Within HSE, NaMgAlB₂₆C₆N₂₀ in #149 is found to have a computed direct band gap of 2.43 eV. Within r2SCAN+rVV10, Ba2NdN2 in R-3m is found to have a formation energy of -1.01 eV atom⁻¹. Within HSE, CuHf₃V₈O₂₄ in #2 is found to have a computed bandgap of 2.12 eV. Within r²SCAN, a Zr₅TaN₆(101̄) slab in #12 is found to have a vacuum work function of 2.31 eV. Within r²SCAN, Ti₃CrC₄ in #65 (remark: the magnetic order is undecided) is found to have a magnetic moment per atom of 0.22 μ_B/atom. sodium disilicate in #13 was studied in r2SCAN+rVV10, where its G equals 24 GPa and its modulus of elasticity equals 63 GPa. Measurements on Na2Si2O5 (amorphous) find a shear modulus of 22.9 GPa and a Young's modulus of 60.3 GPa. Within r2SCAN+rVV10, MgCdBe2Te4 in I-4 is found to have a magnetic moment per atom of 0.00 μ_B/atom. PbSnP₄N₈ in #7 was studied in r2SCAN+rVV10, where its bulk modulus K equals 107 GPa. Within r²SCAN, Ba7Ru8O32 in P-4 is found to have a V/N of 17.0 A^3/atom. YIn2(PO4)3 in Imma was studied in r²SCAN, where its magnetic moment per atom equals 0.00 μ_B/atom. Within r2SCAN+rVV10, a neutral Cs vacancy in Cs9SbTe3 in Pm-3m is found to have a ΔM_tot per vacancy of 0.51 μB. Within r²SCAN, Ti2TaO2N in Pm is found to have a ρ_calc of 8.31 g/cm³, a cohesive energy Ec of 6.85 eV atom⁻¹ and a DOS at EF of 0.097 per eV per atom. Hf₂Zr₄Fe₉Co₃ in #164 was studied in r²SCAN, where its largest site-resolved magnetic moment equals 2.57 μB, its saturation magnetisation μ_0M_s equals 0.93 T, its absolute DOS spin polarization at EF equals 11 % and its energy change from FM to the most stable non-FM ordering equals 67 meV per magnetic atom. Within r²SCAN, ThCuAl in P63/mmc is found to have a formation energy of -0.29 eV atom⁻¹. KAg₃Zn₂Cl₈ in #31 was studied in r²SCAN, where its magnetic moment per atom equals 0.00 μ_B/atom. Interstitial H in HfTiO4 in Pca21 was studied in derived from the study of a defect (r2SCAN, against HSE06's band edges), and from the study of self-trapping (r2SCAN, with the carrier's self-interaction removed), where its energy to replace an electron hole with H⁺ equals -1.53 eV.